r²SCAN gives a neutral vacancy on the zirconium sublattice (V_Zr) in GaCoZr (space group P-62m) a ΔM_tot per vacancy of 0.11 μ_B.
HSE06+D3 gives a neutral vacancy on the selenium sublattice (V_Se) in BiSbSe3 (space group Pnma) a ΔM_tot per vacancy of 0.00 μ_B.
r²SCAN gives a neutral vacancy on the selenium sublattice (V_Se) in Zn3CdSe4 (space group P-43m) a ΔM_tot per vacancy of 0.00 μ_B.
r²SCAN predicts that a neutral vacancy on the oxygen sublattice (V_O) in Sc2Ba3O5Te (space group P4/mmm) has a ΔM_tot per vacancy of 0.00 μ_B.
r²SCAN predicts that a neutral S vacancy in LaCuTeS (space group P21/c) has a ΔM_tot per vacancy of 0.00 μ_B.
r²SCAN predicts that a neutral vacancy on the selenium sublattice (V_Se) in spinel Sc2CdSe4 has a ΔM_tot per vacancy of 0.00 μ_B.
r²SCAN gives a neutral vacancy on the nitrogen sublattice (V_N) in WN2 (space group P6_422) a ΔM_tot per vacancy of 0.00 μ_B.
r2SCAN+U predicts that a neutral Mn vacancy in Li2CeMnO4 (space group I-4m2) has a ΔM_tot per vacancy of 3 μ_B.
r²SCAN gives a neutral N vacancy in ZnAl2SnN4 (space group I-42m) a ΔM_tot per vacancy of 0.00 μ_B.
r²SCAN predicts that a neutral vacancy on the nitrogen sublattice (V_N) in ZrY3N4 (space group Cmmm) has a ΔM_tot per vacancy of 0.00 μ_B.
r²SCAN gives a neutral vacancy on the bismuth sublattice (V_Bi) in ScBiCa2O6 (space group P2_1/c) a ΔM_tot per vacancy of 1 μ_B.
r2SCAN+rVV10 predicts that a neutral vacancy on the selenium sublattice (V_Se) in AgYBaSe3 (space group Cmcm) has a ΔM_tot per vacancy of 0.00 μ_B.